Simulation summary

Compound & Symmetry & Case & Functional & Remark & Formation energy E$_f$ [eV] \\
\hline
hexagonal pentatantalum trisilicide & - & v$_{Ta}^{×}$ (8-fold site), Ta-rich environment, 32 atoms per supercell & PET-OMat-S (machine-learned potential) & - & 1.35 \\
MgZn$_2$Te$_3$ & P3m1, No. 156 & v$_{Te}^{×}$ (next to 1 Mg and 3 Zn), 24-atom cell, μ$_i$ = μ$_i$(pure element) & MACE-MPA-0+D3(BJ) (machine-learned potential) & - & 3.42 \\
Ta3NbTi2C6 & Pm & neutral Ta vacancy (site 1 of 3), 24-atom cell, from the pure elements & PBE & - & 5.42 \\
ZnSe (zinc selenide) & P6$_4$22, No. 181 & H$_{i}^{×}$, Zn-rich environment, 24 atoms per supercell & PBE & doubtful & 1.80 \\
TaWS$_2$Se$_2$ & P$\bar{6}$m2, No. 187 & S$_{Se}^{×}$, 24-atom cell, μ$_i$ = μ$_i$(pure element) & PBE+D3(BJ) & - & -0.70 \\
ordered Ta$_{0.75}$Nb$_{0.25}$C & Pm$\bar{3}$m, No. 221 & v$_{C}^{×}$ (next to 6 Ta), 32-atom cell, μ$_i$ = μ$_i$(pure element) & PET-OMat-S (machine-learned potential) & - & 0.41 \\
In2GaAl2N5 & R3m & neutral Al-on-In antisite (site 1 of 2), 30-atom cell, from the pure elements & r²SCAN+D3(BJ) & doubtful: it includes the strain energy of another functional's geometry & -3.43 \\
BiSbSeTe$_2$ & - & v$_{Te}^{×}$ (next to 3 Sb) in a sheet, 35-atom cell, μ$_i$ = μ$_i$(pure element) & PBE+D3(BJ) & doubtful: it includes the strain energy of another functional's geometry & 1.56 \\